DFT results

Task: estimate the PET-OMAD-S (machine-learned potential) result for Li3Hf2ZrSe6 (No. 162).
Answer: G_VRH 35.33 GPa, Hill Young's modulus EH 86.75 GPa, ω_max(Γ) of the simulation cell 318.9 cm^-1, alloy formation enthalpy from the P-3m1 parent compounds LiZrSe2 and LiHfSe2 -1.270 meV/atom, polycrystalline Poisson's ratio ν (Hill average) 0.228 and isotropic aggregate VP 3.839 km s⁻¹

Task: estimate the PBEsol result for MgCd3Sn2O8 (No. 166).
Answer: G_VRH 41.92 GPa, Hill Young's modulus EH 114.5 GPa, single-crystal elastic constant C11 196.6 GPa, single-crystal elastic constant C12 111.4 GPa and single-crystal elastic constant C13 108.8 GPa

Task: estimate the PET-MAD-S 1.6 (machine-learned potential) result for In2Ga3AlSb6 (No. 25).
Answer: G_VRH 25.25 GPa, Hill Young's modulus EH 64.00 GPa, polycrystalline Poisson's ratio ν (Hill average) 0.268, empirical-model Hv 3.812 GPa, isotropic aggregate VP 3.858 km s⁻¹ and polycrystalline transverse sound velocity 2.174 km s⁻¹

Task: estimate the MACE-MPA-0 (machine-learned potential) result for CoGeSi (No. 216).
Answer: G_VRH 48.76 GPa, Hill Young's modulus EH 132.7 GPa, single-crystal elastic constant C11 204.6 GPa, single-crystal elastic constant C12 135.3 GPa, single-crystal elastic constant C44 61.29 GPa and polycrystalline Poisson's ratio ν (Hill average) 0.360

Task: estimate the PET-MAD-S 1.6 (machine-learned potential) result for Ru3AuAl4 (No. 47).
Answer: G_VRH 110.4 GPa, Hill Young's modulus EH 277.4 GPa, polycrystalline Poisson's ratio ν (Hill average) 0.257, isotropic aggregate VP 6.065 km s⁻¹, polycrystalline transverse sound velocity 3.469 km s⁻¹ and Debye temperature from elastic constants 478.9 K

Q: What does PBEsol give for YNiSb (No. 194)?
A: The G_VRH is 41.95 GPa, the Hill Young's modulus EH is 110.2 GPa, the single-crystal elastic constant C11 is 185.6 GPa, the single-crystal elastic constant C12 is 110.8 GPa, the single-crystal elastic constant C13 is 66.63 GPa and the single-crystal elastic constant C33 is 101.1 GPa.

Task: estimate the PET-OMat-S (machine-learned potential) result for Al5N4As (No. 119).
Answer: G_VRH 74.01 GPa, Hill Young's modulus EH 190.6 GPa, single-crystal elastic constant C11 240.8 GPa, single-crystal elastic constant C12 85.75 GPa, single-crystal elastic constant C13 123.4 GPa and single-crystal elastic constant C33 201.7 GPa

Q: What does PBEsol give for orthorhombic PbBr2?
A: The G_VRH is 7.39 GPa, the Hill Young's modulus EH is 20.00 GPa, the polycrystalline Poisson's ratio ν (Hill average) is 0.353, the isotropic aggregate VP is 2.186 km s⁻¹ and the polycrystalline transverse sound velocity is 1.041 km s⁻¹.

Q: What does PBEsol give for GaAl2As2Bi (No. 119)?
A: The G_VRH is 32.61 GPa, the Hill Young's modulus EH is 82.64 GPa, the single-crystal elastic constant C11 is 111.1 GPa, the single-crystal elastic constant C12 is 22.27 GPa and the single-crystal elastic constant C13 is 43.79 GPa.

Task: estimate the PET-MAD-S 1.6+D3(BJ) (machine-learned potential) result for AgZn2AlS4 (I-42m).
Answer: G_VRH 25.24 GPa, Hill Young's modulus EH 67.88 GPa, single-crystal elastic constant C11 95.49 GPa, single-crystal elastic constant C12 63.38 GPa, single-crystal elastic constant C13 62.67 GPa and single-crystal elastic constant C33 88.76 GPa

Q: What does PET-OMat-S (machine-learned potential) give for HfSn3S6Se2 (No. 12)?
A: The G_VRH is 21.88 GPa, the Hill Young's modulus EH is 54.25 GPa, the polycrystalline Poisson's ratio ν (Hill average) is 0.239, the isotropic aggregate VP is 3.615 km s⁻¹, the polycrystalline transverse sound velocity is 2.116 km s⁻¹ and the Debye temperature from elastic constants is 238.7 K.

Task: estimate the SevenNet-l3i5 (machine-learned potential) result for InGa4As3Sb2 (No. 160).
Answer: G_VRH 22.14 GPa, Hill Young's modulus EH 57.06 GPa, single-crystal elastic constant C11 76.45 GPa, single-crystal elastic constant C12 30.23 GPa, single-crystal elastic constant C13 27.13 GPa and single-crystal elastic constant C33 82.81 GPa